* Mg4GeSiO8 (P3m1), +0.8% uniaxial strain along [0001]: PBEsol mean atomic volume 11 Å³ per atom
* In2PAs (P3m1): PBEsol mean atomic volume 27 Å³ per atom